Relaxed structures from a DFT study of the gas-phase ligand exchange CuI + Al(N(CH3)2)3 → Cu(N(CH3)2) + Al(N(CH3)2)2I

They can include metastable forms and fragments. Learned potentials proposed many of the starting structures.

The reactants' complex (1 Al, 6 C, 1 Cu, 18 H, 1 I and 3 N atoms, singlet), relaxed in ωB97X-D3(BJ):
30
pbc="F F F"
Cu -0.775 -1.051 2.141
I -1.524 -3.29 2.397
Al 0.019 -0.015 -0.087
C 2.857 0.221 -0.577
H 3.593 -0.447 -0.087
H 2.744 1.116 0.054
H 3.306 0.554 -1.534
N 1.584 -0.434 -0.793
C 1.689 -1.571 -1.694
H 2.05 -1.268 -2.696
H 0.711 -2.06 -1.822
H 2.389 -2.334 -1.303
C -0.983 1.804 1.881
H -1.9 1.671 1.292
H -1.259 1.857 2.947
H -0.53 2.772 1.599
N -0.045 0.7 1.629
C 1.205 0.885 2.384
H 1.696 1.836 2.11
H 1.901 0.06 2.175
H 1.011 0.907 3.469
C -1.474 -0.1 -2.462
H -2.131 0.688 -2.88
H -1.825 -1.069 -2.867
H -0.457 0.077 -2.846
N -1.487 -0.084 -1.01
C -2.815 -0.305 -0.469
H -2.795 -0.36 0.631
H -3.241 -1.263 -0.819
H -3.514 0.503 -0.761
